Calculated properties

Calculations on the reaction Zn-O + HF → Zn-F + H-O of one molecule with one Zn-O bond in ZnSnO3 glass (attack at the Zn of one ZnO5 unit, on a typical 2.09 Å bond whose leaving O is linked to 2 Sn and 1 Zn at 97° and 122° to it) with PBE0-D3(BJ) on r2SCAN+rVV10 geometries (remark: a learned potential made the glass; the molecule falls apart with no barrier; the attacked bond doesn't fully break) yield a calculated gap of the cell at Γ (in the product) of 2.77 eV.